Calculations on Ca2Ce4HfN8 (No. 139) with r2SCAN yield an E_form of -1.49 eV per atom.

With PBE0, we obtain for Ba7Ca8Ni(O2)16 (P1) an E_form of -1.82 eV per atom.

Calculations on Si35C37 (No. 6) with HSE06 yield an E_form of -0.22 eV per atom.

With r²SCAN+rVV10, we obtain for Tl2Si2O7 (No. 12) an E_form of -2.04 eV per atom.